Computed values

crystal & space group & case & functional & remark & result \\
\hline
Zn5Se2Te3 & Imm2 & - & SevenNet-l3i5 (machine-learned potential) & without LO-TO splitting & ω_max(Γ) 196 cm^-1 \\
LaAgSb & P6_3/mmc & bismuth dopant on an antimony site (Bi_Sb), 1 of 12 replaced & r²SCAN+rVV10+SOC & - & ΔE_sub 0.5 eV \\